First-principles data

[transition-state theory on rev-vdW-DF2//r2SCAN+rVV10] methylated a-SiO₂ slab modeling SiOCH, bearing 2.8 Si-CH₃ groups and 1.4 OH groups per nm², reaction O-H* + MoCp2H2 → O-MoH2(C5H5)* + CpH (MoCp2H2 = bis(cyclopentadienyl)dihydridomolybdenum), A = 1.45 nm², P = 10 Pa (remark: this method missed its lab check on sticking probabilities; one patch of a glass that a learned potential made; the slab may have a lower form): log10 of the net rate per site in s⁻¹, ignoring competing reactions (150 °C) = -13.1, log10 of the net rate per site in s⁻¹, ignoring competing reactions (250 °C) = -10.9, log10 of the net rate per site in s⁻¹, ignoring competing reactions (350 °C) = -9.4, log10 of the net rate per site in s⁻¹, ignoring competing reactions (450 °C) = -8.3
[transition-state theory on r2SCAN+rVV10] bare (0001) face of ruthenium, reaction [C4H8O3P]H* + RuO4 → [C4H8O3P]ORuO2(OH)* at a full inhibitor layer of butylphosphonic acid (bound by BuPO3H2 → PC4H10O3* + ½ H2; 5.7 per nm²), A = 1.57 nm², P = 10 Pa (remark: not checked against measurements; each molecule is taken to wait as the bound ion; the adsorbed precursor is ionized, so this holds only at about one per cell; the reference layer relaxed to a lower form; with estimated vibrations): log10 of the net rate per site in s⁻¹, ignoring competing reactions (150 °C) = -4.2, log10 of the net rate per site in s⁻¹, ignoring competing reactions (250 °C) = -2.5, log10 of the net rate per site in s⁻¹, ignoring competing reactions (350 °C) = -2.0
[transition-state theory on HSE06-D3(BJ)//r2SCAN+rVV10] amorphous Al2O3 with 7.2 OH per nm², reaction O-H* + MoO2Cl2 → O-MoO2Cl* + HCl at a full inhibitor layer of CF3C2H4SH (bound by CF3C2H4SH + OH* → C3H4SF3* + H2O; 2.7 per nm²), 1.11 nm² cell, gas at 10 Pa (remark: not checked against measurements; an unconfirmed saddle; one patch of a glass that a learned potential made; the separated products may be too high; the slab has a lower form; with estimated vibrations): log10 of the net rate per site in s⁻¹, ignoring competing reactions (250 °C) = -1.3, log10 of the net rate per site in s⁻¹, ignoring competing reactions (400 °C) = -0.9, log10 of the net rate per site in s⁻¹, ignoring competing reactions (550 °C) = -0.7
[transition-state theory on rev-vdW-DF2//r2SCAN+rVV10] amorphous Si3N4 with 4.3 NH2 and 4.3 NH per nm², reaction N-H* + Hf(NMe2)4 → N-Hf(NMe2)3* + HNMe2 (Hf(NMe2)4 = tetrakis(dimethylamido)hafnium) at a full inhibitor layer of dichlorodimethylsilane (bound by SiMe2Cl2 + H* → SiC2H6Cl* + HCl; 2.6 per nm²), 1.16 nm² cell, gas at 10 Pa (remark: not checked against measurements; its edge-sharing tetrahedra may be unusually reactive; one patch of a glass that a learned potential made; the slab has a lower form; with estimated vibrations): log10 of the net rate per site in s⁻¹, ignoring competing reactions (150 °C) = -22.3, log10 of the net rate per site in s⁻¹, ignoring competing reactions (250 °C) = -19.2, log10 of the net rate per site in s⁻¹, ignoring competing reactions (350 °C) = -17.1
[transition-state theory on optB88-vdW//r2SCAN+rVV10] bare (110) face of molybdenum, reaction GaMe3 → GaMe2* + Me* (GaMe3 = trimethylgallium), A = 1.12 nm², P = 10 Pa (remark: r2SCAN+rVV10 missed its lab check on sticking probabilities; a lower, reacted state exists; an upper limit; no saddle was found): log10 of the net rate per site in s⁻¹, ignoring competing reactions (150 °C) = 4.4, log10 of the net rate per site in s⁻¹, ignoring competing reactions (250 °C) = 4.3, log10 of the net rate per site in s⁻¹, ignoring competing reactions (350 °C) = 4.3, log10 of the net rate per site in s⁻¹, ignoring competing reactions (450 °C) = 3.1
[transition-state theory on r2SCAN+rVV10] bare (110) face of tungsten, reaction HfCp2Me2 → Hf(C5H5)2Me* + Me* (HfCp2Me2 = bis(cyclopentadienyl)dimethylhafnium) at a full inhibitor layer of butanal (bound by butanal → C4H7O* + ½ H2; 4.0 per nm²), A = 1.48 nm², P = 10 Pa (remark: not checked against measurements; a product has no bond to the surface, and might desorb; from a constrained structure, not a true saddle; other bonds change too; the inhibitors move aside, over an unknown barrier; the top may be a constrained point on the way into the layer; with estimated vibrations): log10 of the net rate per site in s⁻¹, ignoring competing reactions (150 °C) = 0.0, log10 of the net rate per site in s⁻¹, ignoring competing reactions (250 °C) = -0.4, log10 of the net rate per site in s⁻¹, ignoring competing reactions (350 °C) = -0.6
[transition-state theory on r2SCAN+rVV10] amorphous HfO₂ with 6.7 OH per 100 Å² of surface, reaction Ru(tmm)(CO)3 → Ru(tmm)(CO)2* + CO (Ru(tmm)(CO)3 = tricarbonyl(trimethylenemethane)ruthenium) at a full inhibitor layer of trimethoxy(propyl)silane (bound by Si(nPr)(OMe)3 + H* → SiC5H13O2* + CH4O; 2.5 per nm²), A = 1.19 nm², P = 10 Pa (remark: not checked against measurements; from a constrained structure, not a true saddle; one patch of a glass that a learned potential made; the final products' energy is unknown; with estimated vibrations): log10 of the net rate per site in s⁻¹, ignoring competing reactions (150 °C) = -55.4, log10 of the net rate per site in s⁻¹, ignoring competing reactions (250 °C) = -44.9, log10 of the net rate per site in s⁻¹, ignoring competing reactions (350 °C) = -37.8
[transition-state theory on r2SCAN+rVV10] bare (111) face of copper, reaction [C5H7O2]* + Hf(NEtMe)4 → NEtMe* + [C5H7O2]Hf(NEtMe)3* (Hf(NEtMe)4 = tetrakis(ethylmethylamido)hafnium) at a full inhibitor layer of acetylacetone (enol) (bound by Hacac → C5H7O2* + ½ H2; 2.7 per nm²), A = 1.48 nm², P = 10 Pa (remark: not checked against measurements; from a constrained structure, not a true saddle; the product can fall back, so it assumes a further step that takes 1 s; with estimated vibrations): log10 of the net rate per site in s⁻¹, ignoring competing reactions (150 °C) = -9.9, log10 of the net rate per site in s⁻¹, ignoring competing reactions (250 °C) = -11.1, log10 of the net rate per site in s⁻¹, ignoring competing reactions (350 °C) = -12.0